{"compound": "Au3VTe4", "space_group": "P-43m", "method": "PBEsol", "orientationally averaged effective hole mass (harmonic average) [m_e]": 0.269, "Voigt–Reuss–Hill shear modulus [GPa]": 14.05, "E_VRH [GPa]": 36.21, "C11 [GPa]": 48.20, "C12 [GPa]": 18.71}
{"compound": "Ti4GaSn", "space_group": "P-6m2", "system": "-4.5% biaxial strain in the (11-20) plane, other dimensions held", "method": "HSE06", "calculated band gap Eg [eV]": 0.00}
{"compound": "tantalum heminitride", "space_group": "#194", "system": "on the lattice of Mo2N", "method": "PBEsol", "lowest q = 0 optical phonon frequency ν_opt (minus sign if imaginary) [1/cm]": 41.87}
{"compound": "InSbSn", "space_group": "#156", "method": "PBEsol", "electronic DOS in a window of about ±0.2 eV centered on the Fermi energy [states/eV per atom]": 0.402, "⟨vF⟩ [10⁵ m/s]": 8.736}
{"compound": "Ba4CdZn", "space_group": "#10", "method": "HISS", "calculated band gap Eg [eV]": 0.00}
{"compound": "Cu3Sc2AlO6", "space_group": "C2/m", "method": "PBEsol", "remark": "doubtful", "me* [m_e]": 0.98}
{"compound": "TiMo3Si2C6", "space_group": "P3m1", "system": "+1.5% uniaxial strain along [0001], other dimensions held", "method": "r²SCAN-L", "electronic DOS in a window of about ±0.4 eV centered on the Fermi energy [states/eV per atom]": 0.450, "strain energy [meV per atom]": 3.203, "σ_uniaxial (tensile > 0) [GPa]": 5.775}
{"compound": "β-gallium sesquioxide", "space_group": "#12", "system": "-1.5% biaxial strain in the (010) plane", "method": "r²SCAN+D3(BJ)-ATM", "mean electronic dielectric constant ε∞": 3.747, "polarization-averaged long-wavelength refractive index": 1.936, "experiment": "unstrained Ga2O3 (C2/m): electronic permittivity = 3.7 (square of refractive index), refractive index = 1.92 (at 589 nm)"}
{"compound": "In3Al2N5", "space_group": "I-4m2", "method": "r2SCAN", "calculated band gap Eg [eV]": 0.85, "experiment": "Al0.40In0.60N (alloy, P63mc): optical gap = 2.3 eV (film, 298 K, apparent gap, high residual carrier concentration, optical transmittance)"}
{"compound": "GeSi7", "space_group": "Amm2", "method": "PBEsol", "Voigt–Reuss–Hill shear modulus [GPa]": 60.56, "E_VRH [GPa]": 148.6, "Poisson's ratio (Hill)": 0.227, "calculated Vickers hardness (empirical relation) [GPa]": 9.145, "longitudinal sound speed in the polycrystalline material [km s⁻¹]": 7.902}
{"compound": "Al2SeSTe", "space_group": "Cc", "method": "r²SCAN+D3(BJ)", "remark": "doubtful: it includes the strain energy of another functional's geometry", "formation energy from the elements [eV atom⁻¹]": -0.96}
{"compound": "GePb", "space_group": "#44", "method": "optB88-vdW", "electronic DOS in a window of about ±0.2 eV centered on the Fermi energy [states/eV per atom]": 0.163}
{"compound": "CaInGeH", "space_group": "P3m1", "method": "HISS", "lowest q = 0 optical phonon frequency ν_opt (minus sign if imaginary) [1/cm]": 118.1}
{"compound": "AlMgRu", "space_group": "#47", "method": "HISS", "bulk modulus [GPa]": 106}
{"compound": "SnSi7", "space_group": "Amm2", "system": "+1.5% uniaxial strain along [001]", "method": "WC", "remark": "doubtful: the gap is so narrow that the bands may be crossed or inverted", "calculated smallest valence-to-conduction band gap at the same k-point [eV]": 0.430}
{"compound": "O8ScV2Y", "space_group": "#82", "system": "+0.75% biaxial strain in the (001) plane", "method": "LDA", "cell volume per atom [Å³ per atom]": 10.7}
{"compound": "C4HfTa3", "space_group": "#47", "method": "HSE06", "calculated band gap Eg [eV]": 0.00}
{"compound": "Y2ScCu", "space_group": "P4mm", "method": "PBEsol", "lowest q = 0 optical phonon frequency ν_opt (minus sign if imaginary) [1/cm]": 95.09, "ab-plane electron-phonon resistivity at room temperature [μΩ-cm]": 58.55, "phonon contribution to the c-axis resistivity at room temperature [μΩ-cm]": 172.4, "e-ph coupling constant": 0.720, "300 K electron mean free path [nm]": 1.833}
{"compound": "Cd2PbSe3", "space_group": "#44", "method": "r2SCAN", "lowest q = 0 optical phonon frequency ν_opt (minus sign if imaginary) [1/cm]": 22.12, "mean electronic dielectric constant ε∞": 6.650, "polarization-averaged long-wavelength refractive index": 2.579}
{"compound": "CdO6SeSn", "space_group": "#149", "method": "LAK", "cell volume per atom [Å³ per atom]": 12.4}
{"compound": "Al2GaInN4", "space_group": "#12", "system": "at 5 GPa", "method": "evGW@r²SCAN", "calculated band gap Eg [eV]": 3.83}
{"compound": "CuNiSb2Sr2", "space_group": "#187", "method": "r2SCAN", "cell volume per atom [Å³ per atom]": 25.7}
{"compound": "BaSb2Al2O7", "space_group": "R32", "system": "+2.4% uniaxial strain along [11-20], other dimensions held", "method": "r2SCAN", "calculated band gap Eg [eV]": 3.83}
{"compound": "η-AuSn4", "space_group": "#68", "system": "-1.5% uniaxial strain along [100]", "method": "MACE-MPA-0 (machine-learned potential)", "strain energy [meV per atom]": 0.681, "σ_uniaxial (tensile > 0) [GPa]": -0.554}
{"compound": "Cd4S2Se3Zn", "space_group": "#44", "method": "mBJ", "calculated band gap Eg [eV]": 2.17}
{"compound": "Ge12Si3Sn", "space_group": "#156", "system": "-1.5% biaxial strain in the (0001) plane", "method": "r2SCAN", "remark": "without LO-TO splitting", "highest-frequency Γ mode without LO–TO splitting [1/cm]": 403}
{"compound": "Ca2Mg3Pd2", "space_group": "#12", "system": "+1% biaxial strain in the (001) plane", "method": "PET-OMat-S (machine-learned potential)", "cell volume per atom [Å³ per atom]": 23.4}
{"compound": "GeHfMg2Se6", "space_group": "#146", "method": "r2SCAN", "remark": "without LO-TO splitting", "highest-frequency Γ mode without LO–TO splitting [1/cm]": 241}
{"compound": "SiZn2", "space_group": "#225", "system": "+2% biaxial strain in the (001) plane", "method": "r2SCAN", "cell volume per atom [Å³ per atom]": 16.8}
{"compound": "AsNiZn", "space_group": "#216", "method": "r²SCAN+rVV10", "formation energy from the elements [eV atom⁻¹]": -0.26}
{"compound": "rocksalt scandium monoselenide", "space_group": "#225", "system": "-2% biaxial strain in the (001) plane", "method": "GW (G0W0@PBEsol)", "electronic DOS in a window of about ±0.2 eV centered on the Fermi energy [states/eV per atom]": 0.533, "⟨vF⟩ [10⁵ m/s]": 7.448}
{"compound": "BAl4As4Sb", "space_group": "Imm2", "method": "PBEsol", "calculated smallest valence-to-conduction band gap at the same k-point [eV]": 0.358}